We ran HSE06 on r2SCAN geometries on Si-site-doped SiGe (F-43m) with 8.7×10²⁰ C atoms per cm³ (3.7% of that sublattice) (ordered alloy, periodic array of neutral dopants, at the undoped r2SCAN lattice, no spin-orbit coupling) (remark: not checked against measurements) and found that its relative conduction band velocity at E_F assuming one electron per dopant (doped over undoped, with the dopant-array band-folding correction) is 0.93, its unfolded conduction band (CB) weight at the Fermi level for an electron density equal to the dopant density is 92 %, its fraction of conduction-band weight on carbon at the level one electron per dopant would fill to is 3.8 % and its replaced-atom character of the undoped conduction band at the energy corresponding to a filling of one electron per dopant is 1.7 %.

We ran ωB97M-V/C-PCM//B3LYP-D4 on the aqueous cleavage of the As-O bond of As(OH)2-OAs(OH)2 (a cluster model of the native oxide of a III-V compound of As) by HCl (3 further explicit waters, etchant at 1 mol/L, its parts already together, direct path with no adduct) (remark: this method missed its lab check; the change with temperature is unreliable) and found that its log10 of the per-bond transition state theory rate in s⁻¹ at 80 °C with 1 M preformed etchant complex is 4.3.

When an In atom (bonded to 5 O; 3.54 Å from the defect) at an O vacancy (charge +2; the missing O was bonded to 4 In; nearest metals In at 2.0 Å, In at 2.4 Å, In at 2.5 Å, In at 2.7 Å and In at 3.2 Å) in amorphous In2O3 is calculated with r²SCAN (remark: such values missed their lab check, which had only other elements; a learned potential made the glass; includes a lasting rearrangement of the glass), the nuclear quadrupole interaction constant C_Q(¹¹⁵In) is -170 MHz and the asymmetry η_Q of the quadrupole coupling tensor is 0.53.

We ran r2SCAN+rVV10 on the band of the symmetric C-H stretch of CH3 bonded to N (2 modes per cell) at the reacting site after the step O-H* + O-Hf(C5H5)(NMe2)2* → (O)2Hf(C5H5)(NMe2)* + HNMe2 (earlier: HfCp(NMe2)3 binds at O-H and loses NMe2 as HNMe2) on amorphous SiO2 with a surface OH density of 4.1 nm⁻² (1.5 nm² cell) (remark: such values missed their lab check in r2SCAN+rVV10; one small patch, and a learned potential made the glass; the product may have lower forms) and found that its harmonic vibrational frequency of the band's lowest mode is 2950 cm-1 and its ν̃_harm of the band's highest-wavenumber component is 2954 cm-1.

When the gas-phase reaction SiCl3(NEt2) → SiCl3(NHEt) + C2H4 is calculated with ωB97M(2)//PBE0-D3(BJ) (remark: not checked against measurements), the enthalpy of activation at 298 K (one step) is 308.5 kJ mol⁻¹.

We ran r2SCAN+rVV10//rev-vdW-DF2 on surface decomposition of CH3CH(CH3)OH* to CH3CH(CH3)O* + H* on the Al termination of Al3Ti(110) (remark: the same calculation in rev-vdW-DF2 missed its lab check) and found that its activation barrier relative to the adsorbed reactant is 0.68 eV and its transition-state energy referenced to the vapour-phase reactant is -0.24 eV.

We ran B2GP-PLYP-D3(BJ)//ωB97X-D3(BJ) on the gas-phase dissociative ionization e⁻ + InH2(SiMe3) → InH(SiMe3) + H⁺ + 2 e⁻ (remark: not checked against measurements) and found that its 0 K thermochemical threshold energy is 16.43 eV.

We ran HSE06 on an N vacancy in the near-interface region of a SiO2/Si3N4 heterostructure (5.0 Å into the amorphous Si3N4 from interface 2, at a site bonded to 3 Si) (remark: one site in one model; a metastable level; the glass itself may hold the carrier; this method missed its lab check) and found that its 0/-1 CTL referenced to the VBM of amorphous Si3N4 is 0.95 eV, its separation between the amorphous Si3N4 conduction-band edge and the 0/-1 trap level, E_C − E_t is 3.50 eV, its 0/-1 CTL referenced to the VBM of amorphous SiO2 is 3.28 eV and its separation between the amorphous SiO2 conduction-band edge and the 0/-1 trap level, E_C − E_t is 4.19 eV.

When a neutral Au vacancy in Au in Fm-3m is calculated with r2SCAN+rVV10 on rescaled r2SCAN geometries (remark: not checked against measurements), the energy of formation is 0.59 eV. In experiments on Au (Fm-3m), the vacancy formation energy is 0.95 eV (best value from quenching and positron annihilation).

We ran HSE06 on CsCl-type LuPd in Pm-3m (remark: not checked against measurements) and found that its spin-summed Fermi surface area is 36.4 Å⁻², its average Fermi velocity is 10.0 ×10⁵ m/s and its density of states at the Fermi level is 0.459 states/(eV atom).

When the gas-phase ligand-exchange reaction SiCl(CH3)3 + BH3 → SiHCl(CH3)2 + BH2CH3 is calculated with transition-state theory with Eckart tunneling on r2SCAN-D4//ωB97X-D3(BJ) (remark: not checked against measurements), the common logarithm of the high-pressure limiting rate coefficient in cm³ molecule⁻¹ s⁻¹ at 100 °C is -19.2, the common logarithm of the high-pressure limiting rate coefficient in cm³ molecule⁻¹ s⁻¹ at 200 °C is -18.1, the common logarithm of the high-pressure limiting rate coefficient in cm³ molecule⁻¹ s⁻¹ at 300 °C is -17.3 and the common logarithm of the high-pressure limiting rate coefficient in cm³ molecule⁻¹ s⁻¹ at 400 °C is -16.8.

We ran rev-vdW-DF2 on an adlayer of Cp on Hf/N-terminated HfN(100) (1.03 nm² cell) and found that its work function at a coverage of 1.0 per nm² is 3.06 eV, its average Bader charge per adsorbate at a coverage of 1.0 nm⁻² is -0.68 e, its work function at a coverage of 1.9 per nm² is 3.26 eV and its average Bader charge per adsorbate at a coverage of 1.9 nm⁻² is -0.67 e.

When Ge on the Ga site at the 180° domain boundary on the (10-10) plane in wurtzite GaN (the zigzag inversion boundary IDB*, charge +1, one defect per 99 Å² of wall, wall moving held flat) is calculated with LDA on r2SCAN+rVV10 geometries (remark: not checked against measurements; uncorrected for its images' field, which can attract the wall), the energy barrier for the DW to step through the point defect, easy direction of motion is 3.520 eV, the energy barrier for the DW to step through the point defect, hard direction of motion is 3.658 eV, the highest overall energy barrier for domain-wall motion past the defect in the easier direction is 3.593 eV and the overall migration barrier of the domain wall past the defect in the harder direction is 3.658 eV.

When the polar o-phase of Hf0.5Zr0.5O2 (Pca2₁) (stress-free, one quasi-random Hf16Zr16O64 cell, lowest unconstrained path found for polarization reversal in 32 formula units) is calculated with LDA (remark: not checked against measurements), the switching barrier E_b is 55.9 meV per formula unit.

We ran B3LYP-D4/C-PCM with no outer waters on VOCl(H2O)4⁺ (aq) (distorted octahedral, doublet) and found that its highest harmonic vibrational frequency is 3831 cm-1.

We ran DD-PBE0 on HSE06 geometries on the boron-zinc pair (B_{Si}–Zn_{Si}) in diamond cubic Si in Fd-3m (charge 0, spin 1/2, about Cs symmetry, nucleus: Si with 4 Si at 2.35 to 2.36 Å, 3.79 Å from the atom with the most spin, mean of 2 alike) (remark: the ground state is unsure; probably depends on the cell's size) and found that its N↑ − N↓ in the atom's Voronoi cell is 0.016 electrons.

When the gas-phase ion-pair formation e⁻ + CrO2I2 → CrOI2⁺ + O⁻ + e⁻ is calculated with CCSD(T)//ωB97X-D3(BJ) (remark: not checked against measurements; some of this molecule's thresholds have a large triples correction; a ground state's spin is unsure), the 0 K thermochemical threshold energy is 12.92 eV.

We ran r2SCAN-D4//PBE0-D3(BJ) on the gas-phase reaction SiCl3N(C(CH3)(NCH3))(CH3) → SiCl3N(C(CH3)(N))(CH3) + CH3 (remark: not checked against measurements) and found that its heat of reaction, ΔH, at 298 K is 326.1 kJ mol⁻¹.

When an O atom (neighbours In at 2.10 Å (which has 6 O), In at 2.11 Å (6 O), Zn at 2.20 Å (4 O), Zn at 2.22 Å (4 O); 2.58 Å from the defect) at interstitial H (charge -1; as H on metal; nearest metals Zn at 1.7 Å, Zn at 1.8 Å, Zn at 1.9 Å, In at 3.3 Å and In at 3.3 Å) in a-In–Ga–Zn–O with cation ratio In:Ga:Zn = 5:1:3 is calculated with r2SCAN ΔSCF (remark: not checked against measurements; a learned potential made the glass; usually not the lowest form at this charge; without the cell's charged background, about 0.2 eV higher per unit of positive charge), the E_B(O 1s) − ⟨E_B(O 1s, defect-free film)⟩ is -0.76 eV.

We ran B2GP-PLYP-D3(BJ)//ωB97X-D3(BJ) on gaseous FeCl(CO)2 (name: dicarbonylchloroiron) (remark: a ground state's spin is unsure; spin-contaminated) and found that its electronic energy of the doublet relative to the quartet is -0.22 eV.

When the gas-phase ligand-exchange reaction TiI4 + AlH(CH3)2 → TiHI3 + Al(CH3)2I is calculated with ωB97X-D3(BJ), the Ti–I bond distance (reacting bond, first reactant) is 2.49 angstrom, the Ti-I Mayer BO (reacting bond, reactant 1) is 1.33, the Hirshfeld charge of Ti in the first reactant is 0.17 e, the length of the reacting Al–H bond in the second reactant is 1.59 angstrom, the Mayer's bond order for the reacting aluminum-hydrogen bond in the second-listed reactant is 0.94 and the Al Hirshfeld charge (reactant 2) is 0.55 e.

When a carbon dopant on a boron site (C_{B}) in cubic BP (neutral, 1 unpaired electron, 1e20 defects/cm³) is calculated with r2SCAN + T-matrix and Boltzmann transport (remark: this method missed its lab check; leaves out scattering by the defect's spin or reorientation; sensitive to a small gap between the defect's levels), the phonon thermal conductivity at room temperature with mean free paths limited to 20 nm by boundary scattering is 32.6 W/m·K, the phonon thermal conductivity at room temperature with mean free paths limited to 100 nm by boundary scattering is 95.0 W/m·K and the phonon thermal conductivity at room temperature with mean free paths limited to 1000 nm by boundary scattering is 232 W/m·K.

We ran RPBE on rescaled r2SCAN geometries on a free-standing (110) slab, 2.95 nm thick, of RuAl in Pm-3m (14 atomic layers, with 7.9 F atoms/nm² adsorbed in an ordered layer on the top face) (remark: functionals differ widely on its moments) and found that its max. site magnetic moment is 0.00 μB.

We ran r2SCAN+rVV10 on the etch reaction CuCl2(s) + 2 CH4(g) → Cu(CH3)2(g) + 2 HCl(g) of bulk CuCl2 in C2/m and found that its ΔE_rxn per atom removed (overall reaction) is 5.15 eV.

We ran LAK on r2SCAN geometries on an O atom (bonded to 2 Ga and 1 Zn; 2.74 Å from the defect) at an O vacancy (charge 0; the missing O was bonded to 1 Ga and 2 Zn; nearest metals Ga at 1.6 Å, Zn at 1.7 Å, Zn at 2.1 Å, Zn at 2.9 Å and Ga at 3.0 Å) in amorphous InGaZnO4 of low density (5.24 g/cm³) (remark: such values missed their lab check; a learned potential made the glass; includes a lasting rearrangement of the glass) and found that its electric quadrupole coupling constant C_Q of the O-17 nucleus is 5.03 MHz.

We ran ωB97M-V//ωB97X-D3(BJ) on the reaction ZnH(CF3)(g) + e⁻ → ZnH⁻(g) + CF3(g) (remark: not checked against measurements) and found that its 0 K thermochemical threshold energy is 2.39 eV.

When the reaction C2H6* → 2 CH3* on Ru(10-15) is calculated with harmonic transition-state theory on optB88-vdW//rev-vdW-DF2 (remark: the same calculation in rev-vdW-DF2 missed its lab check on barriers), the log10 k_fwd (s⁻¹) at 200 °C is -2.1, the log10 k_fwd (s⁻¹) at 300 °C is 0.5, the log10 k_fwd (s⁻¹) at 400 °C is 2.4, the log10 k_b (s⁻¹ per site, unit coverages) at 300 °C is -4.6 and the common logarithm of the reaction probability per molecule striking the surface from the gas at 300 °C is -10.0.

We ran ωB97M-V without VV10//ωB97X-D3(BJ) on gaseous GaMe(Me-amd) (name: (N,N'-dimethylacetamidinato)(methyl)gallium) (remark: not checked against measurements) and found that its α_iso (static, electronic) is 17.6 Å³.

We ran r²SCAN on Al on La's site next to interstitial O in hexagonal La2O3 in P-3m1 (in its lowest form at each charge) (remark: the pair may not be bound; not checked against measurements) and found that its defect relaxation volume for q = 0 is -3.7 Å³, its rate of change of formation energy with (001) in-plane biaxial tensile strain at charge 0 is 200 meV/%, its strain derivative of the defect formation energy for uniaxial stress along [100] (tensile strain positive), charge state 0, minimum over defect orientations is -34 meV/% and its highest slope of formation energy vs. tensile strain among defect orientations, uniaxial stress along [100], charge 0 is 74 meV/%.

We ran rev-vdW-DF2//r2SCAN+rVV10 on the reaction GeH4(g) + Cl* → H* + GeH3Cl(g) (exchange with a surface group; the two bonds swap partners) at a surface Si atom on Cl-terminated Si(001)-(2×1) with one subsurface Ge atom directly below the reaction site (2.36 nm² cell) (remark: not checked against measurements) and found that its activation energy from the adsorbed state is 1.52 eV, its apparent barrier referenced to separated reactants is 1.41 eV, its reverse barrier height with respect to the products in their adsorbed state is 1.13 eV and its E_a,overall incl. desorption (largest energy increase from any state to a later one) is 1.52 eV.

We ran r2SCAN+rVV10//rev-vdW-DF2 on solid Zn(C10H23B2N2)2 (C10H23B2N2 has SMILES CB1[C-](C)B(C)N(C(C)C)N1C(C)C) (molecular crystal, space group P-1, 3 formula units per primitive cell, an ordered model of a disordered crystal) (remark: the same calculation in rev-vdW-DF2 missed its lab check on differences between like compounds) and found that its static sublimation energy without vibrational contributions is 147.5 kJ mol⁻¹ and its latent heat of sublimation at 298 K, estimated by subtracting 2RT from the static energy is 142.6 kJ mol⁻¹.

We ran rev-vdW-DF2 on IrO(CH2CHCHCH2) adsorbed on Ir(111) and found that its shortest Ir-Ir bond length at the adsorbate/surface interface is 2.45 angstrom, its minimum bond length from adsorbed-species carbon to surface iridium is 2.12 angstrom, its minimum bond length from adsorbed-species oxygen to surface iridium is 2.07 angstrom, its d_Ir–C of the adsorbed species is 2.05 angstrom, its max. C-C bond length (adsorbate) is 1.49 angstrom and its d_Ir–O of the adsorbed species is 1.82 angstrom.